Computed values

| Formula | Symmetry | Theory | Remark | RuIn2–RuPb2 mixing energy (P4/mmm endmembers as reference) [meV/atom] |
|---|---|---|---|---|
| In3PbRu2 | No. 69 | PBEsol | doubtful: the cell and its end members may not have kept one structure | 17.97 |